Calculated properties

When a surface Al atom (bonded to 3 N and F; 1.8 Å below the adsorbate-free surface's top heavy atom) beside intact adsorbed pyridine on AlN(0001) surface with three F atoms per four surface Al atoms (adsorbed at an areal density of 1.00/nm²) is calculated with r²SCAN ΔSCF on r²SCAN+rVV10 geometries (remark: its lab check passed, but had no case like this; the slab has an unscreened polarization field; a bond of the surface opens), the final-state component of the Al 2p3/2 CLS (referenced to the substrate line) is 0.29 eV.